Simulation summary

a Si DB backed by three O atoms near the Si(110)/SiO2 interface (4.3 Å into the amorphous SiO2 from interface 2, total charge 0, reaction: Si• + H2O → Si-OH + H) was studied in r2SCAN (remark: one path at one site in one model; an end point may not be fully relaxed; more than one step, with one saddle converged; the path dips below its end; r2SCAN's zero-point terms may not suit the hybrids; only H's modes are counted, with one too many at the saddle; not checked against measurements), where its zero-point vibrational energy (ZPVE) correction to the forward barrier height, with H equals 0.005 eV, its zero-point energy of the transition state minus that of the reactant state, with deuterium equals 0.003 eV, its zero-point shift of the backward barrier, protium equals 0.232 eV, its zero-point vibrational energy correction to the reverse activation barrier, deuterium isotope equals 0.164 eV, its zero-point vibrational energy (ZPVE) correction to the energy of reaction, with H equals -0.227 eV and its reaction ZPE change, products minus reactants, with D equals -0.161 eV.